formula  functional  remark  formation energy referenced to gas-phase CH₄ and H₂ [eV]
CHCC adsorbed on the Ru (0001) facet  RPBE//rev-vdW-DF2  the same calculation in rev-vdW-DF2 missed its lab check  4.64
CH2CCHCCH2 adsorbed on Ni/Si-terminated NiSi(010) (axes b < a < c)  RPBE//rev-vdW-DF2  the same calculation in rev-vdW-DF2 missed its lab check  6.05